Computed values

loss of one H atom from adsorbed Si2H6 to the surface, forming SiH3SiH2* and H*, on Si-terminated TiSi2 (C54) (111); harmonic transition-state theory on RPBE//rev-vdW-DF2; log10 of the backward rate constant in s⁻¹ (300 °C, per site at unit coverages): 9.8; log10 of the reaction probability per collision from the gas (300 °C): -5.7
amorphous phase of In-Ga-Zn-O with 1:3:6 cation stoichiometry, Zn atom (neighbours O at 1.93, 1.98, 2.07 and 2.09 Å; H at 1.83 Å; nearest metal Ga at 2.84 Å; 1.83 Å from the defect) at interstitial H (charge 0; as H on metal; nearest metals Zn at 1.8 Å, Zn at 1.8 Å, Ga at 2.9 Å, Ga at 2.9 Å and Zn at 3.2 Å); HSE06 on r²SCAN geometries (remark: a learned potential made the glass; the structure isn't a minimum in HSE06; this form is never the stable one in HSE06); net s spin on the atom (in its PAW sphere): -0.011 electrons; net p spin on the atom (in its PAW sphere): 0.000 electrons; net d spin on the atom (in its PAW sphere): 0.039 electrons